| Formula | Space group | System | Theory | Remark | Result |
|---|---|---|---|---|---|
| potassium hexafluoroplatinate(V) | R-3m, #166 | (11-20) facet, thickness t = 3.8 Å | DFT-r2SCAN | - | surface energy γ 0.13 J/m^2 |
| Sc3Si2 (scandium silicide) | P4/mbm, #127 | neutral scandium vacancy (VSc) (4-fold site), 30-atom host supercell, Sc-rich regime | DFT-HSE06 | doubtful: it includes the strain energy of another functional's geometry | formation energy 2.67 eV |
| HfRu3C (hafnium ruthenium carbide) | Pm-3m, #221 | fluorine replacing carbon (FC), sublattice concentration 1/8 | r²SCAN+SOC | - | energy of substitution 3.42 eV |
| intermetallic HfTaNb | I4mm, #107 | - | DFT-PBEsol | - | elastic modulus C13 115.9 GPa; elastic modulus C33 221.2 GPa; elastic modulus C44 38.57 GPa; VRH Poisson's ratio 0.354; longitudinal sound speed in the polycrystalline material 4.022 km/s; transverse sound velocity v_t of the polycrystalline aggregate 1.912 km/s |
| intermetallic TiNiCu2 | P4/nmm, #129 | - | DFT-PBEsol | - | calculated band gap 0.00 eV |
| intermetallic Nb3MoRu2 | P4/mmm, #123 | - | DFT-PBEsol | doubtful | density of states within about 0.2 eV of the Fermi energy 0.778 states/eV per atom |
| In4GaP3As2 | Imm2, #44 | (100) facet, thickness t = 8.3 Å | HSEsol | - | calculated band gap 1.81 eV |
| Ta4Al2CN | P-3m1 | neutral O interstitial, 32-atom cell | r²SCAN+D3(BJ) | - | density of states within about 0.4 eV of the Fermi energy 0.286 states/eV per atom |
| intermetallic Ir7Zn | Fm-3m, #225 | neutral iridium vacancy (VIr) (next to 10 Ir and 2 Zn), 32-atom simulation cell | HISS | - | density of states within about 0.4 eV of the Fermi energy 0.521 states/eV per atom |
| 4H-tin(IV) sulfide | - | chromium replacing tin (CrSn), sublattice concentration 1/8 | DD-r²SCANH | doubtful | total spin magnetic moment of the cell 2 μ_B |
| Ta3Mo2 | I4/mmm | Mn substituting for Mo, 1 in 10 | PET-OMat-S (machine-learned potential) | - | energy of substitution 0.00 eV |
| intermetallic Sc3IrRhCu | C2/m, #12 | - | SevenNet-0 (machine-learned potential) | - | transverse sound velocity v_t of the polycrystalline aggregate 1.528 km/s; Θ_D (elastic) 200.4 K |
| Y2TeS | P63/mmc, #194 | (11-20) facet, thickness t = 4.0 Å | DFT-r2SCAN | - | work function 3.55 eV |
| wurtzite-stannite Cu2CdSiS4 | - | tellurium replacing sulfur (TeS) (site 2 of 3), sublattice concentration 1/16 | PET-OMat-S (machine-learned potential) | - | energy of substitution 1.16 eV |
| Zr3Ta2C5 (zirconium tantalum carbide) | C2/m, #12 | - | MACE-MPA-0 (machine-learned potential) | without LO-TO splitting | maximum zone-center phonon frequency (no LO-TO splitting) 665 cm^-1 |
| intermetallic Zr2Sn | Pnma, #62 | - | LAK | - | density of states within about 0.4 eV of the Fermi energy 0.770 states/eV per atom |